DFT results

[r2SCAN on r2SCAN+rVV10 geometries] OH/H-terminated GaAs(110) (one OH on each top-layer Ga, one H on each top-layer As), Hf atom (in Cl3Hf; bonded to 3 Cl, and to 2 O of the surface) of the adsorbed product of the step O-H* + HfCl4 → O-HfCl3* + HCl, coverage = 0.74/nm2 (remark: the surface is metastable, as it has a lower form; the product may have lower forms): Bader charge on Hf in the ground state = 2.45 e, atoms-in-molecules (AIM) charge on Hf with the core vacancy present and its charge counted = 2.50 e, Bader electrons gained by the adsorbate upon core-hole creation (overestimates the charge transfer) = 0.38
[r2SCAN on r2SCAN+rVV10 geometries] clean m-HfO₂(001), surface Hf atom (bonded to 5 O, and to Cl of the adsorbate; 0.9 Å below the adsorbate-free surface's top heavy atom; one of 2 alike) beside reacted TiCl4 (split into Cl3Ti (on Hf and O) and Cl (on Hf)), coverage = 0.95/nm2 (remark: the surface is metastable, as it has a lower form; other products may be lower): Bader charge on Hf in the ground state = 2.55 e, atoms-in-molecules (AIM) charge on Hf with the core vacancy present and its charge counted = 2.70 e, spread of the Hf 4f7/2 initial-state shifts across like atoms (highest minus lowest) = 0.31 eV
[r2SCAN on r2SCAN+rVV10 geometries] α-cristobalite SiO₂ (101) with silanol number αOH = 4.9 nm⁻² (single silanols), Hf atom (in C6H15HfN2; bonded to 2 N and C, and to 2 O of the surface) of the adsorbed product of the step O-Hf(NEtMe)3* → O-Hf(NEtMe)(NMeCHMe)* + HNEtMe (earlier: Hf(NEtMe)4 binds at O-H and loses NEtMe as HNEtMe), coverage = 0.61/nm2 (remark: the product may have lower forms): Bader charge on Hf in the ground state = 2.33 e, atoms-in-molecules (AIM) charge on Hf with the core vacancy present and its charge counted = 2.36 e, Bader electrons gained by the adsorbate upon core-hole creation (overestimates the charge transfer) = 0.26
[r2SCAN on r2SCAN+rVV10 geometries] hydroxylated α-Al₂O₃(0001) termination with 15.3 μ-OH/nm², Hf atom (in C6H16HfN2; bonded to 2 N, and to 3 O of the surface) of the adsorbed product of the step O-H* + O-Hf(NEtMe)3* → (O)2Hf(NEtMe)2* + HNEtMe (earlier: Hf(NEtMe)4 binds at O-H and loses NEtMe as HNEtMe), coverage = 0.73/nm2 (remark: the product may have lower forms): Bader charge on Hf in the ground state = 2.51 e, atoms-in-molecules (AIM) charge on Hf with the core vacancy present and its charge counted = 2.60 e, Bader electrons gained by the adsorbate upon core-hole creation (overestimates the charge transfer) = 0.46